Calculated properties

B20 osmium monosilicide(001), 9.5 Å film / GGA-PBEsol / average distance from each atom to its closest neighbor: 2.370 angstrom / z_max − z_min of the slab's atomic positions: 8.264 angstrom / separation of the closest pair of atoms: 2.289 angstrom